Compound	Case	Method	Remark	kH/kD for the forward reaction at 125 °C	kH/kD for the forward reaction at 400 °C	Kinetic isotope effect on the reverse rate constant, kH/kD, at 125 °C	Kinetic isotope effect on the reverse rate constant, kH/kD, at 400 °C
an N vacancy near the interface of Si3N4 on the polar faces of GaN	5.3 Å into the amorphous Si3N4 from interface 2, the N face, (000-1), of GaN against Si3N4, total charge +2, reaction: H in the N vacancy → the vacancy + H on a nearby anion	r2SCAN + harmonic transition-state theory	one path at one site in one model; a route with other bond changes is lower; only H's modes are counted; no tunnelling; not checked against measurements	1.7	1.5	4.0	2.4
a Si dangling bond (backed by one Ge, one O and one Si) near the interface of HfO2/SiO2 on Si0.75Ge0.25(001) strained to Si	0.6 Å into the Si0.75Ge0.25 from interface 1, the upper (001) face of Si0.75Ge0.25 against SiO2, total charge 0, reaction: Si-H + HCl → Si-Cl + H2	r2SCAN + harmonic transition-state theory	one path at one site in one model; an end point may not be fully relaxed; only H's modes are counted, with one too many at the saddle; no tunnelling; not checked against measurements	1.0	1.0	1.0	1.1